Calculated properties

rev-vdW-DF2 gives Mo(C6H6)2/(2×2)-O/Ru(0001) with a quarter monolayer of hcp-site O (coverage 0.99 × 10¹⁴ cm⁻², molecular state) (remark: partly dissociated, with a bond stretched by over 18%; at best metastable, as a reacted form is lower in r2SCAN+rVV10; a bond of the surface opens) a shortest bond from adsorbate Mo to surface Ru of 2.28 Å.